Computed values

HSE06 ΔSCF on r2SCAN+rVV10 geometries run on hydroxylated wurtzite ZnO(0001) (5.6 bridging OH/nm²), surface O atom (bonded to H and Zn, and to Si of the adsorbate; donating an H bond to O; 0.7 Å above the adsorbate-free surface's top heavy atom) beside intact adsorbed SiH4, coverage 0.92 per nm² (remark: its lab check passed, but had no case like this; the slab has an unscreened polarization field; the slab's own field lowers the top's lines by roughly 0.2 eV against the substrate's; at best metastable, as a reacted form is lower; a bond of the surface opens) finished: EB(O 1s) (adsorbate-free surface E_vac = 0, calibrated to one experimental line) = 535.03 eV, ΔBE(O 1s) vs. the substrate peak = 1.92 eV
PBEsol ΔSCF on r2SCAN+rVV10 geometries run on hydroxylated monoclinic HfO2(001), with 7.6 bridging OH per nm², surface O atom (bonded to H and 2 Hf, and to Hf of the adsorbate; level with the adsorbate-free surface's top heavy atom) beside the adsorbed product of the step O-Hf(C5H5)(NMe2)2* + H2O → O-Hf(C5H5)(NMe2)(OH)* + HNMe2 (earlier: HfCp(NMe2)3 binds at O-H and loses NMe2 as HNMe2), coverage 0.95 per nm² (remark: its lab check passed, but had no case like this; the product may have lower forms) finished: EB(O 1s) (adsorbate-free surface E_vac = 0, calibrated to one experimental line) = 537.35 eV, ΔBE(O 1s) vs. the substrate peak = 1.95 eV
r2SCAN ΔSCF on r2SCAN+rVV10 geometries run on α-cristobalite SiO2(101) with 4.9 single silanols per nm², surface O atom (bonded to Si, and to Sb of the adsorbate; 0.3 Å below the adsorbate-free surface's top heavy atom) beside the adsorbed product of the step O-Sb(OEt)2* + H2O → O-Sb(OH)(OEt)* + EtOH (earlier: Sb(OEt)3 binds at O-H and loses OEt as EtOH), coverage 0.61 per nm² (remark: its lab check passed, but had no case like this; the product may have lower forms; less sure, as electrons probably drifted into a level that the hole pulls down) finished: EB(O 1s) (adsorbate-free surface E_vac = 0, calibrated to one experimental line) = 537.29 eV, ΔBE(O 1s) vs. the substrate peak = -0.68 eV, final-state relaxation term in BE(O 1s) − BE(substrate O 1s) = -0.57 eV